Computed values

Compound	Space group	System	Theory	Remark	Result
La8P3NS3	R-3m	Te_S, sublattice concentration 1/6	HISS	-	D(E) averaged from about 0.4 eV below to about 0.4 eV above E_F 0.511 states/eV per atom
Sc5Ir4In	P4/mmm	-	LAK	doubtful: it includes the strain energy of another functional's geometry	E_f -1.05 eV/atom
L21 ScNi2Ga	-	Li_Sc, sublattice concentration 1/8	r2SCAN	-	D(E) averaged from about 0.4 eV below to about 0.4 eV above E_F 0.643 states/eV per atom
YTiNbIr2	I-4m2	-	rev-vdW-DF2	doubtful: it includes the strain energy of another functional's geometry	E_f -0.68 eV/atom